Calculated properties

We ran r2SCAN+rVV10 on a (11-20) slab of SrMnF6 (R-3m) (3.6 Å slab) and found that its surface energy is 0.4 J/m².
We ran rVV10 on a Bi(Te) center (site 4 of 4) in Ge8SSe3Te4 (Pm) (substitution level 1/8) and found that its substitution energy is 1.1 eV.
We ran HSE06 on ZrNbFe2As2 (Pmn21) (remark: doubtful: it includes the strain energy of another functional's geometry) and found that its energy of formation is -0.3 eV per atom.
When ZrTa2NbN4 (P4mm) is calculated with r2SCAN, the volume is 11 Å³ per atom.
When Hf5ZrFe8In2 (C2/m) is calculated with HSE06, the calculated band gap is 0.0 eV.
We ran PBEsol+D3(BJ) on an In(Si) center (next to 3 C) in Ge2SiC (Pm) (substitution level 1/6) (remark: doubtful: it includes the strain energy of another functional's geometry) and found that its substitution energy is 0.7 eV.
We ran HISS on a neutral Gd interstitial in BaGdCl5 (C2/c) (28-atom cell) and found that its calculated widest gap near the Fermi level is 3.731 eV, its calculated gap between filled and empty levels is 0.209 eV, its net spin moment of the cell is 38 μB and its largest spin moment on one atom is 7.398 μB.
When the (101) surface of Ba4CuZn (P4/mmm) (11.5 Å film) is calculated with mBEEF, the work function is 2.5 eV.
We ran HSE06 on Sn2Pt3S3Se7 (P3m1) and found that its density of states within about 0.4 eV of the Fermi level is 0.089 states/eV per atom.
We ran HSEsol on the (110) surface of RhAl8 (I4/mmm) (11.9 Å film) and found that its work function is 4.7 eV.
When a Cu(Zn) center in Rh2ZnSn4 (R-3m) (substitution level 1/4) is calculated with LDA, the density of states within about 0.4 eV of the Fermi level is 0.437 states/eV per atom.
When a V(Al)^{0} center in Al2BAs3 (I-4m2) (30-atom supercell, referenced to the pure elements) is calculated with SevenNet-l3i5 (machine-learned potential), the defect formation energy is 1.8 eV.